According to optB88-vdW//rev-vdW-DF2, Mo(CH3NCH2)(N(CH3)2) adsorbed on Si-terminated Mo3Si(110) precovered with 14.8 Si per nm² (1.35 nm² cell) (remark: the same calculation in rev-vdW-DF2 missed its lab check on clean surfaces; the surface itself rearranges; the layer has a lower arrangement that the search missed) has a formation energy taking Mo(s), CH4(g), NH3(g) and H2(g) as the reference states of 2.87 eV and an E_ads − E_ads(clean surface), positive if weaker of 0.40 eV. According to optB88-vdW//rev-vdW-DF2, the Pt(C2H5)F5/Pt(111) adsorption system (remark: the same calculation in rev-vdW-DF2 missed its lab check) has a formation energy taking Pt(s), CH4(g), HF(g) and H2(g) as the reference states of 4.32 eV. At the HSE06 level, H interstitial near the o-Hf0.5Zr0.5O2(100)/a-Al2O3 interface (0.9 Å into the orthorhombic Hf0.5Zr0.5O2 from interface 2, bonded to 1 O at charge +1, bonded to 1 Al + 1 Hf + 1 Zr at charge -1, Fermi level at the VBM of orthorhombic Hf0.5Zr0.5O2, against H2 molecules) (remark: one site in one model; not checked against measurements) shows a formation energy of the defect with charge q = +1 of -2.74 eV and a formation energy of the defect with charge q = -1 of 4.73 eV. According to rev-vdW-DF2, CCHCHCHC adsorbed on Ir(111) precovered with 5.8 O per nm² (1.03 nm² cell) (remark: this method missed its lab check on clean surfaces; the layer rearranges into a higher form than its reference, and a lower one may exist) has a ΔE_form (ref. CH4(g) and H2(g)) of 5.45 eV and an E_ads − E_ads(clean surface), positive if weaker of 1.11 eV. At the RPBE//rev-vdW-DF2 level, CH2 adsorbed on Co-precovered (2.7 nm⁻²) Si-terminated CoSi2(111) (lateral cell area: 1.12 nm²) (remark: the same calculation in rev-vdW-DF2 missed its lab check on clean surfaces) shows a ΔE_form (ref. CH4(g) and H2(g)) of 1.26 eV and an E_ads − E_ads(clean surface), positive if weaker of 0.08 eV. According to r²SCAN+rVV10//rev-vdW-DF2, SiHCl2 adsorbed on Ni/Si-terminated NiSi(111) precovered with 8.6 CO per nm² (1.16 nm² cell) (remark: the same calculation in rev-vdW-DF2 missed its lab check on clean surfaces; the layer rearranges into a higher form than its reference, and a lower one may exist) has a formation energy relative to HCl(g), SiH4(g) and H2(g) of -1.80 eV and an E_ads − E_ads(clean surface), positive if weaker of 1.01 eV. According to r2SCAN, interstitially incorporated C close to where the SiO2 film meets the 4H-SiC(1-100) substrate (0.6 Å into the amorphous SiO2 from interface 2, bonded to 1 O + 1 Si at charge +2, bonded to 3 Si at charge -2, Fermi level at the VBM of 4H-SiC, against graphite) (remark: one site in one model; includes a wider rearrangement of the stack; its rebonding leaves an atom further out short of a bond; the defect moves or rebonds away from this site; not checked against measurements) has a formation energy of the defect with charge q = -2 of 9.87 eV. According to HSE06, interstitial F in amorphous In-Ga-Zn oxide (In:Ga:Zn = 4:1:1) (at a site where it rests at charge -1 as a fluoride ion, with F bonded to In at 2.15 Å, In at 2.16 Å, Zn at 2.48 Å, Fermi level at the conduction band minimum, against ½F2) (remark: a learned potential made the glass; not checked against measurements; one site in one model; includes a lasting rearrangement of the glass) has a formation energy at charge -1 of -3.11 eV. According to HISS, an O vacancy in amorphous In-Sn oxide (In:Sn = 1:1) (mean over sites, Fermi level at the conduction band minimum, against ½O2) (remark: a learned potential made the glass; not checked against measurements; some of its traps are shallow in r2SCAN, and may ionise in a larger cell) has a formation energy at charge 0 of 3.45 eV. According to optB88-vdW//rev-vdW-DF2, SiH3SiH2 adsorbed on Cl-precovered (8.7 nm⁻²) Si-terminated NiSi2(111) (lateral cell area: 1.15 nm²) (remark: the same calculation in rev-vdW-DF2 missed its lab check on clean surfaces; the surface itself rearranges; the layer rearranges into a higher form than its reference, and a lower one may exist) has a ΔE_form (ref. SiH4(g) and H2(g)) of 0.58 eV and an E_ads − E_ads(clean surface), positive if weaker of 1.33 eV. According to HSE06, a-Sn-Zn-O (Sn:Zn = 2:1) containing an H_i defect (averaged over 6 sites with 1 Sn around the site, EF at the CBM, relative to ½H2) (remark: a learned potential made the glass; not checked against measurements) has a formation energy E_f of the -1 charge state (-1 state restricted to the hydride) of 1.35 eV. According to HISS, one added water molecule (whole or as two hydroxyls) in amorphous Ga-Zn oxide (Ga:Zn = 1:1) (at a site beside a void where it rests at charge 0 as two hydroxyls, with O bonded to Ga at 1.92 Å, Zn at 2.12 Å, and O bonded to Zn at 2.07 Å, Zn at 2.13 Å, Zn at 2.20 Å, Fermi level at the conduction band minimum, against water vapour) (remark: a learned potential made the glass; not checked against measurements, and a related check on crystals missed; without dispersion; one site in one model; includes a lasting rearrangement of the glass) has a formation energy at charge 0 of -1.50 eV. According to HSE06, interstitial H near the interface of Al2O3 on Al0.25Ga0.75N(0001) (2.1 Å into the amorphous Al2O3 from interface 2, the N face, (000-1), of Al0.25Ga0.75N against Al2O3, bonded to 1 O at charge +1, bonded to 2 Al at charge -1, Fermi level at the VBM of Al0.25Ga0.75N, against H2 molecules) (remark: one site in one model; its depth differs with its charge; not checked against measurements) has a formation energy of the defect with charge q = -1 of 3.86 eV. According to r2SCAN, H interstitial near the amorphous Al2O3/amorphous SiO2 interface (within amorphous Al2O3, 3.0 Å off interface 1, attached to 1 O in charge state q = +1, to 2 Al in charge state q = -1, electron chemical potential at the VBM of a-Al2O3, H2 molecules as reference) (remark: one site in one model; its depth differs with its charge; not checked against measurements) has a formation energy of the defect with charge q = +1 of -2.15 eV. At the optB88-vdW//rev-vdW-DF2 level, the CH2C(O)CHCC adsorbate on the Al/Ru-terminated RuAl(110) facet (remark: the same calculation in rev-vdW-DF2 missed its lab check) shows a formation energy relative to CH4(g), H2O(g) and H2(g) of 5.31 eV. At the optB88-vdW//rev-vdW-DF2 level, HCO adsorbed on Ru(0001) precovered with 0.6 cymene per nm² (1.59 nm² cell, cymene: p-cymene) (remark: the same calculation in rev-vdW-DF2 missed its lab check on clean surfaces; an adsorbed state may be short-lived) shows a formation energy relative to CH4(g), H2O(g) and H2(g) of 1.12 eV.